zinc-blende SiGe (#216), phosphorus–vacancy complex (P_Ge–V_Si), long-range-ordered alloy; r2SCAN (remark: at or just beyond a band edge in HSE06); ε(2−/3−) − E_v: 0.91 eV
Ba2GeO4 (P21/c), interstitial H; r²SCAN with HSE06 band edges; ε(1+/1−) − E_v: 4.03 eV; E_c − ε(1+/1−): 1.79 eV
Ba₂InGaO₅ (#74), oxygen-site vacancy, Wyckoff site 8g, x = 0.25, y = 0.01, z = 0.25; HSE06 (remark: further charges may be stable); ε(2+/1+) − E_v: 2.01 eV; E_c − ε(2+/1+): 0.90 eV; ε(1+/0) − E_v: 2.22 eV; E_c − ε(1+/0): 0.68 eV
orthorhombic SrSnO₃ (#62), oxygen-site chlorine, Wyckoff position 4c at (0.49, 0.25, 0.57); r²SCAN with HSE06 band edges (remark: further charges may be stable); ε(1+/0) − E_v: 3.51 eV; E_c − ε(1+/0): 0.02 eV
Ge4SeS3 (P-1), Se vacancy; r²SCAN+rVV10 with HSE06 band edges (remark: further charges may be stable); ε(2+/0) − E_v: 0.43 eV; E_c − ε(2+/0): 1.20 eV; ε(0/1−) − E_v: 1.05 eV; E_c − ε(0/1−): 0.58 eV; ε(1−/2−) − E_v: 1.09 eV; E_c − ε(1−/2−): 0.54 eV
2H-WS₂, vacancy–hydrogen complex (V_W–Hᵢ); r2SCAN (remark: v_W–H_i(-3) may not be converged; at or just beyond a band edge in HSE06); ε(2−/3−) − E_v: 1.22 eV
beta-Si₃N₄ (#176), germanium–vacancy complex (Ge_Si–V_N); PBE0; ε(3+/1+) − E_v: 0.54 eV; ε(1+/0) − E_v: 3.09 eV; ε(0/1−) − E_v: 3.35 eV; ε(1−/2−) − E_v: 5.14 eV; ε(2−/3−) − E_v: 5.16 eV
GaN, fluorine–germanium complex (F_N–Ge_Ga); HSE06; ε(3+/1+) − E_v: 1.46 eV; E_c − ε(3+/1+): 1.74 eV